- aqueous cleavage of the Si-O bond of Si(CH=CH2)(CH3)2-OSiH3 (a cluster model of a silylated oxide or low-k film) by HF2⁻, associative pathway, 3 additional explicit waters, etchant concentration 1 mol/L: r2SCAN-D4/SMD//B3LYP-D4 (remark: this method missed its lab check) Gibbs energy change ΔG for forming the prereaction complex from the separated reactants at 25 °C 26.0 kJ/mol, Gibbs free energy of the first transition state (Si-F bond formation and 2 H transfers) relative to the separated reactants at 25 °C 74.4 kJ/mol, Gibbs free energy of the intermediate (adduct) relative to the separated reactants at 25 °C 68.0 kJ/mol, Gibbs free energy of TS2 (Si–O bond cleavage with H transfer) relative to the separated reactants at 25 °C 69.2 kJ/mol, G_rel of the product complex (25 °C, reference: infinitely separated reactants) 22.7 kJ/mol
- the aqueous oxidation of the Si-Si bond of Si(SiH3)(OH)2-SiH3 (a cluster model of silicon) by H2O2, 6 further explicit waters, etchant at 1 mol/L, multistep oxidation: ωB97M-V/C-PCM//B3LYP-D4 (remark: this method missed its lab check) Gibbs energy change ΔG for forming the prereaction complex from the separated reactants at 25 °C 17.8 kJ/mol, Gibbs free energy of the intermediate (adduct) relative to the separated reactants at 25 °C 71.1 kJ/mol, ΔG(TS2) vs. separated reactants (Si–O formation, Si–Si and O–O scission, H transfer, 25 °C) 91.5 kJ/mol, G_rel of the product complex (25 °C, reference: infinitely separated reactants) -538.2 kJ/mol
- aqueous cleavage of the Si-O bond of Si(OSiH3)3-OH (a cluster model of SiO2) by OH⁻ with N(CH3)4⁺, associative reaction path, 1 M etchant as a preformed complex, 3 added explicit waters: r2SCAN-D4/SMD//B3LYP-D4 (remark: this method missed its lab check) Gibbs energy change ΔG for forming the prereaction complex from the separated reactants at 25 °C -26.0 kJ/mol, Gibbs free energy difference ΔG at 25 °C of transition state 1 (Si-O formation accompanied by H transfer) with respect to the sum of the isolated reactants 39.8 kJ/mol, Gibbs free energy of the intermediate (adduct) relative to the separated reactants at 25 °C -7.6 kJ/mol, Gibbs free energy of TS2 (Si–O bond cleavage with H transfer) relative to the separated reactants at 25 °C 38.0 kJ/mol, G_rel of the product complex (25 °C, reference: infinitely separated reactants) -26.5 kJ/mol
- the aqueous cleavage of the Zr-O bond of Zr(OSiH3)2(OH)-OSiH3 (a cluster model of a silicate of Zr) by H3PO4, 3 further explicit waters, etchant at 1 mol/L, a path on which the metal first binds the new group: PBE0-D3(BJ)/SMD//B3LYP-D4 (remark: this method missed its lab check; includes the metal's uptake of water; the metal may hold too few waters; forms with a further bridge, which can be much lower, were left out) Gibbs energy change ΔG for forming the prereaction complex from the separated reactants at 25 °C -41.4 kJ/mol, G(TS1) − G(separated reactants) for Zr–O formation at 25 °C -0.4 kJ/mol, Gibbs free energy at 25 °C of intermediate Int1 (after the metal binds a new ligand other than water, before bond cleavage) referenced to the infinitely separated reactants -62.7 kJ/mol, relative Gibbs energy ΔG of INT2 (bond uncleaved, incoming non-water group bound to the metal, 25 °C, separated reactants as zero) -37.5 kJ/mol, free energy of the third transition state (Zr-O bond breaking) with respect to the isolated reactants at 25 °C -3.4 kJ/mol, G_rel of the product complex (25 °C, reference: infinitely separated reactants) -34.5 kJ/mol